First-principles data

| Compound | Symmetry | Functional | Result |
|---|---|---|---|
| AgC<sub>2</sub>N<sub>3</sub> | P3<sub>1</sub>21 | r2SCAN+rVV10 | m<sub>e</sub>* (∥ ab) 0.82 m0; electron effective mass along the c axis 0.41 m0 |
| CuO<sub>8</sub>S<sub>2</sub> | C2/m | r2SCAN+rVV10 | m<sub>e</sub>* at 25° from [10−1] 9.9 m0 |
| LiV4O10 | P1 | r2SCAN+U | m<sub>e</sub>* at 4° from [110] 1.9 m0; m<sub>e</sub>* at 6° from [1−10] 3.7 m0 |
| C<sub>22</sub>H<sub>12</sub>F<sub>8</sub>N<sub>6</sub>NiO<sub>2</sub> | P-1 | r2SCAN+rVV10 | m<sub>e</sub>* at 14° from [1−10] 5.6 m0; m<sub>e</sub>* at 16° from [110] 24 m0; m<sub>e</sub>* (13° from c*) 41 m0 |
| Ge<sub>2</sub>NpO<sub>8</sub>Y | I-4m2 | r2SCAN meta-GGA | m<sub>e</sub>* (∥ ab) 2.6 m0; electron effective mass along the c axis 7.6 m0 |
| BiCuW2O8 | P-1 | r2SCAN meta-GGA | effective electron mass at 26° to the a direction 1.1 m0; effective mass m<sub>n</sub>* for electrons 21° away from the c axis 1.3 m0; electron effective mass at 34° from the normal to the ac plane 3.4 m0 |
| Br<sub>2</sub>IOU | C2/m | r2SCAN+rVV10 | conduction-band effective mass along b 7.9 m0 |
| EuCaCs<sub>2</sub>Sb<sub>2</sub> | P-4m2, #115 | r2SCAN+rVV10 | m<sub>e</sub>* (∥ ab) 0.51 m0; electron effective mass along the c axis 0.61 m0 |
| BiCuMo<sub>2</sub>O<sub>8</sub> | P1 | r2SCAN meta-GGA | m<sub>e</sub>* at 14° from [1−11] 0.95 m0; m<sub>e</sub>* at 15° from [10−1] 1.4 m0; m<sub>e</sub>* at 5° from [111] 3.1 m0 |
| LaS<sub>3</sub>Y | P2<sub>1</sub>/m | r2SCAN+rVV10 | conduction-band effective mass along b 0.38 m0; effective mass m<sub>n</sub>* for electrons 11° away from the c axis 0.44 m0; electron effective mass m* along a direction tilted 11° from the reciprocal axis a* 1.5 m0 |
| F<sub>2</sub>OSi | P2<sub>1</sub> | r2SCAN+rVV10 | conduction-band effective mass along b 0.57 m0; electron effective mass along the a axis 0.58 m0; electron effective mass along the c axis 0.59 m0 |
| ClCs<sub>2</sub>ORb | Cmcm | r2SCAN+rVV10 | electron effective mass along the c axis 0.39 m0; conduction-band effective mass along b 0.46 m0; electron effective mass along the a axis 0.47 m0 |